Q: What does HSE06 ΔSCF on r2SCAN+rVV10 geometries give for an N atom (in F4H3MoN2; bonded to 2 H and N; donating an H bond to F) of the adsorbed product of the step N-MoF5* + N2H4 → N-MoF4(NHNH2)* + HF (earlier: MoF6 binds at N-H and loses F as HF) on β-Si3N4(0001) with 6.0 NH2 and 6.0 NH per nm² (coverage 0.67 per nm²) (remark: not checked against measurements; the product may have lower forms)?
A: The N 1s core-level shift (CLS) from the line of N with bonds to 2 H and to N in gas-phase N2H4 is -2.39 eV.

Task: estimate the PBEsol ΔSCF on r2SCAN+rVV10 geometries result for an N atom (in C8H26N4Zr; bonded to 2 C and Zr; one of 2 alike) of reacted Zr(NMe2)4 (turned into C8H26N4Zr (with H2 from the slab, on O)) on amorphous SiO2 with 4.1 OH per nm² (coverage 0.69 per nm²) (remark: not checked against measurements; one small patch, and a learned potential made the glass; the surface is metastable, as it has a lower form; other products may be lower).
Answer: ΔE_b(N 1s) vs. gas-phase Zr[N(CH3)2]4 (N bonded to 2 C and Zr) 0.47 eV

Task: estimate the r2SCAN ΔSCF on r2SCAN+rVV10 geometries result for an N atom (bonded to 3 H, and to Hf of the surface) of intact adsorbed NH3 on amorphous HfO2 surface with OH at an areal density of 6.7 nm⁻² (adsorbate coverage of 0.84 per nm²) (remark: not checked against measurements; one small patch, and a learned potential made the glass).
Answer: N 1s binding energy shift relative to N bonded to 3 H in gas-phase NH3 -0.34 eV, N 1s initial-state shift vs. N bound to 3 H in NH3(g) 1.45 eV and N 1s final-state shift (screening part only) vs. N bonded to 3 H in NH3(g) -1.79 eV

Q: What does RPBE ΔSCF on r2SCAN+rVV10 geometries give for an N atom (bonded to 2 C and Al, and to Ru of the surface; one of 3 alike) of intact adsorbed Al(NMe2)3 on bare Ru(0001) slab (adsorbate coverage of 0.99 per nm²) (remark: not checked against measurements)?
A: The core-level N 1s binding-energy shift (relative to N bonded to 2 C and Al in gaseous Al(NMe2)3, after adding the adsorbate-free surface's work function) is 0.21 eV.